## AlNa2F5 (space group No. 123)
r2SCAN+rVV10 results
calculated least direct gap: 6.87 eV